DFT results

Within hybrid DFT (HSE06), an O atom (bonded to 1 H at 0.96 Å and 2 Hf at 2.09 to 2.11 Å; bonded to the added H; 0.3 Å into the monoclinic HfO2 from the interface) at interstitial H (charge +1; 0.4 Å into the amorphous SiO2 from the interface) in a stack of m-HfO₂(001)/a-SiO₂ heterostructure (remark: one small model of the interface) is found to have an IAO partial charge on O in the ground state of -0.73 e.